bare W(110) surface, reaction AlMe3 → AlMe2* + Me* (AlMe3 = trimethylaluminium) at a full inhibitor layer of acetic acid (bound by AcOH → C2H3O2* + ½ H2; 7.4 per nm²), lateral cell area 1.48 nm², under 10 Pa of gas by transition-state theory on rev-vdW-DF2//r2SCAN+rVV10 (remark: not checked against measurements; from a constrained structure, not a true saddle; with estimated vibrations) => log10 of the surface reaction rate constant relative to the adsorbed state, k in s⁻¹, T = 250 °C -43.6
compacted amorphous SiO2, reaction Si-O + H2O → Si-OH + H-O of one molecule with one Si-O bond, at a typical Si–O–Si linkage of 137°, breaking bond 1.62 Å, target Si bonded to 4 O, leaving O to 2 Si by rev-vdW-DF2 on r2SCAN+rVV10 geometries (remark: barely checked against measurements; the glass is a bond-switching model; probably about 0.2 eV too low, to judge by coupled cluster on molecules; the attacked bond doesn't fully break) => E_TS (vs. free gas + empty glass) 1.64 eV
β-Si3N4(0001) with surface group densities of 6.0 nm⁻² (OH) and 6.0 nm⁻² (NH), reaction N-H* + Ru(dmpd)2 → N-Ru(dmpd)* + Hdmpd (Ru(dmpd)2 = bis(2,4-dimethylpentadienyl)ruthenium), 1.50 nm² periodic slab model by r2SCAN+rVV10 (remark: the slab has a lower form) => Ru–N bond length of the newly formed bond in the product 2.27 Å
w-Al0.83Sc0.17N:Ga with Ga at 33.3% of cation sites, relaxed lattice parameters and positions (zero stress), one Al24Ga16Sc8N48 SQS, no configurational averaging by r2SCAN+rVV10 => mean Z* of N normal to the c axis -2.67 e, mean Born effective charge of nitrogen parallel to the c axis -2.82 e
Si, complex of fluorine in an interstitial position and zinc at a substitutional site (F_i–Zn_Si), charge 0, Cs symmetry, atom: the defect's F, with 1 Si and 1 Zn as neighbours by r²SCAN => maximum eigenvalue of the atom's 3×3 on-site Hessian block (all other atoms frozen) 28.0 eV/Å², on-site force constant along the intermediate principal axis (all other atoms fixed) 1.84 eV/Å², on-site IFC (softest axis, other atoms fixed) 0.99 eV/Å²
reduced-density amorphous InGaZnO4 (ρ = 5.24 g cm⁻³), Zn atom (bonded to 4 O at 1.99 to 2.03 Å), defect-free quenched configuration #7 by LAK on r2SCAN geometries (remark: such values missed their lab check; a learned potential made the glass) => nuclear quadrupole coupling constant C_Q of ⁶⁷Zn -19.5 MHz
a Si dangling bond (backed by one Ge, one O and one Si) near the interface of SiO2 on Si0.5Ge0.5(001) strained to Si, 0.7 Å into the Si0.5Ge0.5 from interface 2, total charge +1, reaction: among the atoms of Si-H + H in a bond of the channel, a step that breaks Si-H and Si-H and forms Si-Si and H-H by HISS (remark: one path at one site in one model; the H2 is bound to the site; the same calculation in HSE06 missed its lab check) => energy change of the reaction (products minus reactants) 0.47 eV
SiC (P63mc), Tl on Si's site at the quadruple Shockley stacking fault (4,4) on (0001), 4H polytype, Zhdanov numbers counted towards the Si face, charge -1, relative to its hexagonal site in the bulk on the polar fault's lower-energy side by PBEsol on rescaled r2SCAN geometries (VASP) (remark: not checked against measurements; uncertain by about 0.01 eV from the potential step across the fault) => E_site (hexagonal stacking, 0.9 Å from the fault midplane toward the anion face) 0.115 eV, segregation energy in a cubic-stacked layer 1.6 Å from the fault centre towards the cation face 0.214 eV
overall reaction MoF6(g) + (3/4) Si2H6(g) → Mo(s) + (3/2) SiF4(g) + (9/4) H2(g) by ωB97M-V with measured sublimation enthalpies (remark: this method missed its lab check) => ΔH_rxn(298 K) -8.82 eV
Ru (P63/mmc, hexagonal), substrate-free layer, 1.17 nm thick, parallel to the (10-10) plane, 10-atomic-layer film, two Ru-terminated surfaces, each with a first interlayer distance of 0.78 Å as cleaved, 8.7 O adatoms per nm² in an ordered array on the upper one by PBEsol on rescaled r2SCAN geometries (remark: functionals differ widely on its moments) => Fermi-level DOS normalized per conductor atom 1.00 states/(eV atom)
a-Al2O3, reaction Al-O + NH3 → Al-NH2 + H-O of one molecule with one Al-O bond, bond selected as typical, Al–O distance 1.82 Å, first shell of 5 O for the attacked Al and 3 Al for the leaving O, Al–O–Al angles involving the bond 118°, 132° by rev-vdW-DF2 on r2SCAN+rVV10 geometries (remark: barely checked against measurements; a learned potential made the glass; other bonds change too; probably about 0.2 eV too low, to judge by coupled cluster on molecules; the search is unsure in glasses with a metal; includes the molecule's move from another atom, where it may react more easily; the attacked bond doesn't fully break) => energy barrier relative to the most stable pre-reaction complex at the bond 0.74 eV
a free-standing (111) film of 5 cation layers cut from monoclinic (P21/c) HfO2, bare by r2SCAN on r2SCAN+rVV10 geometries (remark: not checked against measurements) => surface formation energy (mean of both faces) 1.49 J m-2, energy difference E − E_m (m: bulk monoclinic P21/c phase) 451.0 meV per cation, vacuum-level difference ΔE_vac between the two sides (absolute value) 0.00 eV
TiO2 termination of the clean tetragonal SrTiO3(001) surface, etch step CF3I(g) → CF3 (on 1 O and 1 Ti) + I (on 1 Ti) (CF3I breaking its C-I bond), in-plane supercell area: 1.21 nm2 by rev-vdW-DF2//r2SCAN+rVV10 (remark: not checked against measurements) => E_ads of the reactant prior to reaction (more negative = stronger binding) -0.43 eV, reaction energy referenced to the separated reactants -2.23 eV
gaseous MoMeF, name: fluoro(methyl)molybdenum by PBE0-D3(BJ)//ωB97X-D3(BJ) (remark: not checked against measurements; a ground state's spin is unsure) => adiabatic electron affinity 0.96 eV, anion VDE 2.01 eV
bixbyite In2O3, complex of substitutional zinc on the indium site and substitutional fluorine on the oxygen site (Zn_In–F_O), charge 0, on the In site with 6 O at 2.13 to 2.23 Å, atom: F with 3 In at 2.18 to 2.34 Å, 1 Zn at 2.61 Å and 3 O at 2.73 to 2.80 Å, part of the defect by r²SCAN => ground-state Bader charge of F -0.81 e
Ga substituting for one Cu atom at a depth of 2.5 Å in Cu(110) by RPBE on rescaled rev-vdW-DF2 geometries (remark: the same calculation in rev-vdW-DF2 missed its lab check on pure metals) => substitution energy of Ga for Cu (Ga referenced to gas-phase GaH3 minus 3/2 H2, Cu to solid Cu) -1.50 eV, segregation energy E_seg with respect to the same type of site at a depth of 3.7 Å (negative if this site is favoured) 0.00 eV